First-principles data

When CuBaF3 (space group Pm-3m, no. 221) is calculated with r2SCAN, the density is 5.730 g/cm³, the mean distance to the nearest neighbour is 2.281 Å, the lattice constant a is 4.212 Å and the mean distance from the Cu site to its 6 nearest neighbours is 2.106 Å. When Sc4ZrZn (space group P4/mmm, no. 123) is calculated with LDA, the density of states within about 0.4 eV of the Fermi level is 1.369 states/eV per atom. We ran PET-OMAD-S+D3(BJ) (machine-learned potential) on In2Ga2AlP5 (space group Imm2, no. 44) and found that its shear modulus (Hill average) is 37.06 GPa, its Young's modulus (Hill average) is 96.02 GPa, its Poisson's ratio (Hill average) is 0.295, its Vickers hardness (empirical estimate) is 5.596 GPa, its longitudinal speed of sound in a polycrystal is 5.484 km/s and its transverse speed of sound in a polycrystal is 2.955 km/s. We ran MACE-MPA-0 (machine-learned potential) on Ca2PdAuP2 (space group P-6m2, no. 187) and found that its bulk modulus is 78 GPa. We ran r2SCAN on Zn2HgBiI3 (space group Pm, no. 6) and found that its volume is 39.8 Å³/atom. We ran AM05 on RbBrF (space group I4/mmm, no. 139) and found that its electron effective mass is 1.16 m_e. We ran AM05 on Cs2SnSe3 (space group Cmcm, no. 63) and found that its calculated smallest direct gap is 0.616 eV. When Ca4LaB3O10 (space group Cm) (at 7.5 GPa) is calculated with GW (G0W0 from HSE06), the calculated band gap is 7.28 eV. When WMoPt2 (space group I4/mmm, no. 139) is calculated with PET-OMAD-S (machine-learned potential), the volume is 14.9 Å³/atom. When ZrSiC2 (space group Pmn21, no. 31) is calculated with PET-OMAD-S (machine-learned potential), the formation energy is -0.21 eV/atom. When LaZr2Ir2 (space group I4/mmm, no. 139) is calculated with PBEsol, the density of states within about 0.2 eV of the Fermi level is 0.726 states/eV per atom, the shear modulus (Hill average) is 32.97 GPa, the Young's modulus (Hill average) is 91.53 GPa, the elastic constant C11 is 190.3 GPa, the elastic constant C12 is 108.3 GPa and the elastic constant C13 is 112.0 GPa. When TaWMo2P4 (space group Pmm2, no. 25) is calculated with PBEsol (remark: without LO-TO splitting), the highest zone-center phonon is 454 cm-1.